DFT results

Compound & System & Functional & Remark & Contribution of the gas-phase electronic energy to Δ‡G at T = 25 °C [kJ/mol] & ΔΔG‡_solv (continuum model, 25 °C) [kJ/mol] & Zero-point vibrational energy (ZPVE) contribution to the Gibbs energy of activation at 25 °C [kJ/mol] & Thermal enthalpy contribution to the Gibbs free energy of activation at 25 °C [kJ/mol] & −TΔS contribution to ΔG‡ at 25 °C [kJ/mol] \\
\hline
aqueous cleavage of the Ge-O bond of GeH(GeH3)2-OH (a cluster model of germanium) by acid hydrolysis with H3O⁺ & 3 added explicit waters, c(etchant) = 1 mol/L, along the associative path & ωB97M-V/SMD//B3LYP-D4 & this method missed its lab check; rough, as its top isn't a saddle & -36.1 & -0.9 & 8.8 & -0.3 & 53.8 \\
aqueous Si(OH)3-OSi(OH)2F + F⁻ reaction (Si–O cleavage, SiO2 cluster model) & 3 added explicit waters, c(etchant) = 1 mol/L, along the associative path & ωB97M-V/SMD//B3LYP-D4 & this method missed its lab check & 77.4 & -29.7 & -1.2 & -0.1 & -0.2 \\
the aqueous cleavage of the Nb-N bond of NbO(OH)2-NHNbO(OH)2 (a cluster model of the oxidised surface of a nitride of Nb) by H3PO4 & 3 further explicit waters, etchant at 1 mol/L, a path on which the metal first binds the new group & ωB97M-V/SMD//B3LYP-D4 & this method missed its lab check; the metal has fewer neighbors than in many solids, so may react far more easily than its film; the metal may hold too few waters; ωB97M-V's barriers on metals are below measured ones; forms with a further bridge, which can be much lower, were left out & 32.7 & -7.5 & 2.3 & 0.1 & 1.3 \\
wet-etch step in which HF in water breaks the Ge-O bond of the SiGe cluster model Ge(SiH3)3-OH & explicit solvation by 3 extra waters, 1 molar etchant, direct channel, not via an adduct & ωB97M-V/SMD//B3LYP-D4 & this method missed its lab check & 59.2 & -39.9 & -0.9 & -2.1 & 54.1 \\
aqueous GeH(SiH3)2-OH + F⁻ reaction (Ge–O cleavage, SiGe cluster model) & 3 added explicit waters, c(etchant) = 1 mol/L, along the associative path & ωB97M-V/SMD//B3LYP-D4 & this method missed its lab check; rough, as its top isn't a saddle & -7.5 & 32.3 & 5.9 & -1.9 & 58.6 \\
reaction in water of the OH⁻ anion with the silicon nitride model compound Si(OH)3-NHSiF3 to break the Si–N bond & 3 added explicit waters, c(etchant) = 1 mol/L, along the associative path & ωB97M-V/SMD//B3LYP-D4 & this method missed its lab check; ωB97M-V's Si-N barriers are far below those from measured etch rates & 48.4 & 7.0 & -1.6 & -2.9 & 7.8 \\
reaction of OH⁻(aq) with the low-k SiOCH model cluster Si(CH3)(OH)2-OSiH3 that cleaves the Si–O bond & no further explicit waters, etchant at 1 mol/L, associative path & ωB97M-V/SMD//B3LYP-D4 & this method missed its lab check; with so few waters the barrier may be far off & 28.9 & 22.3 & 0.1 & -3.1 & 8.1 \\
the aqueous oxidation of the Si-Si bond of Si(OH)-Si at a corner of a ten-atom cage cut from silicon and capped with H, as on a (111) face (a cluster model of silicon) by H2O2 with F⁻ & 3 further explicit waters, etchant at 1 mol/L, its parts already together, multistep oxidation & ωB97M-V/SMD//B3LYP-D4 & this method missed its lab check & -58.8 & 85.6 & -4.4 & 2.3 & 49.5 \\
the aqueous oxidation of the Ge-Ge bond of Ge(OGeH3)2(GeH3)-GeH3 (a cluster model of germanium under its native oxide) by H2O2 & 3 further explicit waters, etchant at 1 mol/L, multistep oxidation & ωB97M-V/SMD//B3LYP-D4 & this method missed its lab check; ωB97M-V's barriers for Ge and SiGe are far above those from measured etch rates & 1.8 & 64.8 & 2.9 & -3.4 & 64.8 \\
SiH(OH)2-H + H2O2 reaction (Si–H oxidation, aqueous) & oxidation in a single elementary step, 1 molar etchant, 3 more waters included explicitly & ωB97M-V/SMD//B3LYP-D4 & this method missed its lab check & 118.5 & -49.9 & 2.0 & 0.0 & 45.3 \\
aqueous cleavage of the Si-N bond of Si(SiH3)2(NH2)-NHSiH3 (a cluster model of silicon-rich nitride) by HF with H3O⁺ & associative reaction path, 1 M etchant as a preformed complex, 3 added explicit waters & ωB97M-V/SMD//B3LYP-D4 & this method missed its lab check; probably overstates the barrier, as another protonated group would leave first; rough, as its top isn't a saddle; ωB97M-V's Si-N barriers are far below those from measured etch rates & 38.6 & -4.2 & -10.3 & 1.7 & -4.5 \\
wet-etch step in which HF in water breaks the Ti-O bond of the TiO2 cluster model TiF3-OTi(OH)3 & 1 M etchant, 3 more waters treated explicitly, bond from the metal to the incoming group forms first & ωB97M-V/SMD//B3LYP-D4 & this method missed its lab check; the metal has fewer neighbors than in many solids, so may react far more easily than its film; the metal may hold too few waters; ωB97M-V's barriers on metals are below measured ones; forms with a further bridge, which can be much lower, were left out & 7.7 & 47.9 & -3.2 & -2.8 & 5.0 \\
wet-etch step in which H3PO4 in water breaks the Nb-O bond of the Nb2O5 cluster model NbO(OH)2-ONbO(OH)2 & 1 M etchant, 3 more waters treated explicitly, bond from the metal to the incoming group forms first & ωB97M-V/SMD//B3LYP-D4 & this method missed its lab check; the metal has fewer neighbors than in many solids, so may react far more easily than its film; the metal may hold too few waters; ωB97M-V's barriers on metals are below measured ones; forms with a further bridge, which can be much lower, were left out & -59.9 & 104.0 & -7.3 & -3.1 & 5.5 \\
the aqueous oxidation of the Si-Ge bond of SiH2(OH)-GeH3 (a cluster model of SiGe) by H2O2 with F⁻ & 3 further explicit waters, etchant at 1 mol/L, its parts already together, multistep oxidation & ωB97M-V/SMD//B3LYP-D4 & this method missed its lab check; ωB97M-V's barriers for Ge and SiGe are far above those from measured etch rates & -67.9 & 91.6 & -4.4 & 1.0 & 47.9 \\
the aqueous cleavage of the Si-Si bond of SiF-Si at a corner of a ten-atom cage cut from silicon and capped with H, as on a (111) face (a cluster model of silicon) by HF with H3O⁺ & 3 further explicit waters, etchant at 1 mol/L, its parts already together, associative path & ωB97M-V/SMD//B3LYP-D4 & this method missed its lab check & 115.1 & -56.0 & 7.7 & 2.5 & 51.4 \\
the aqueous cleavage of the Si-N bond of Si(NHSiH3)2(NH2)-NHSiH3 (a cluster model of silicon nitride) by OH⁻ with N(CH3)4⁺ & 3 further explicit waters, etchant at 1 mol/L, its parts already together, associative path & ωB97M-V/SMD//B3LYP-D4 & this method missed its lab check; ωB97M-V's Si-N barriers are far below those from measured etch rates & -78.7 & 52.8 & 11.5 & -1.7 & 61.1 \\
the aqueous cleavage of the Sc-N bond of ScF2(H2O)-NHSc(OH)2(H2O) (a cluster model of ScN) by water & 3 further explicit waters, in pure water, hydrolysis & ωB97M-V/SMD//B3LYP-D4 & this method missed its lab check; the metal has fewer neighbors than in many solids, so may react far more easily than its film; the metal may hold too few waters; ωB97M-V's barriers on metals are below measured ones; forms with a further bridge, which can be much lower, were left out & 90.9 & -38.1 & -6.7 & 0.3 & -1.4 \\
hydrolytic cleavage of the silicon–germanium bond of the SiGe model compound Si(OH)F2-GeH3 by H2O in an aqueous medium & pure water, 3 explicit water molecules added, via the associative pathway & ωB97M-V/SMD//B3LYP-D4 & this method missed its lab check; ωB97M-V's barriers for Ge and SiGe are far above those from measured etch rates & 113.1 & -85.1 & -0.6 & -0.8 & 42.9 \\
HF/H3O⁺-mediated cleavage of the Ti–N bond in aqueous solution (oxidised titanium nitride surface modelled as a TiF3-NHTi(OH)3 cluster) & 1 M pre-complexed etchant, +3 explicit H2O, new metal-ligand bond forms first & ωB97M-V/SMD//B3LYP-D4 & this method missed its lab check; the metal has fewer neighbors than in many solids, so may react far more easily than its film; the metal may hold too few waters; ωB97M-V's barriers on metals are below measured ones; forms with a further bridge, which can be much lower, were left out & 126.8 & -72.8 & -8.3 & -1.6 & 1.7 \\
F⁻-induced scission of the Hf–O bond of HfF3-OSi(OH)3 (a model cluster for Hf silicate) in water & 1 M etchant, 3 more waters treated explicitly, bond from the metal to the incoming group forms first & ωB97M-V/SMD//B3LYP-D4 & this method missed its lab check; the metal has fewer neighbors than in many solids, so may react far more easily than its film; the metal may hold too few waters; ωB97M-V's barriers on metals are below measured ones; forms with a further bridge, which can be much lower, were left out & 15.8 & 43.0 & -6.5 & -0.3 & 0.8 \\
Ge-Ge bond-breaking attack of OH⁻(aq) on the Ge(GeH3)(OH)F-GeH3 cluster model of germanium & 3 added explicit waters, c(etchant) = 1 mol/L, along the associative path & ωB97M-V/SMD//B3LYP-D4 & this method missed its lab check; ωB97M-V's barriers for Ge and SiGe are far above those from measured etch rates & 63.5 & 34.5 & -17.4 & -1.4 & 0.7 \\
aqueous cleavage of the Si-Si bond of SiH(OSiH3)2-SiH3 (a cluster model of silicon's native oxide) by OH⁻ with N(CH3)4⁺ & associative reaction path, 1 M etchant as a preformed complex, 3 added explicit waters & ωB97M-V/SMD//B3LYP-D4 & this method missed its lab check & -49.9 & 13.0 & 3.6 & -2.4 & 64.7 \\
H3O⁺-mediated Zr–O bond hydrolysis in Zr(OH)F2–OZr(OH)3 (ZrO2 cluster model) in aqueous solution & 3 more waters included explicitly, 1 mol dm⁻³ etchant, proceeds by hydrolysis & ωB97M-V/SMD//B3LYP-D4 & this method missed its lab check; the metal has fewer neighbors than in many solids, so may react far more easily than its film; the metal may hold too few waters; ωB97M-V's barriers on metals are below measured ones; forms with a further bridge, which can be much lower, were left out & 16.5 & 45.5 & -6.3 & -2.1 & 3.5 \\
aqueous-phase Ge–O bond scission by HF + H3O⁺ in the GeO model cluster Ge(OH)-OGeOH & associative reaction path, 1 M etchant as a preformed complex, 3 added explicit waters & ωB97M-V/SMD//B3LYP-D4 & this method missed its lab check & 49.1 & -22.0 & -3.1 & 2.3 & -4.3 \\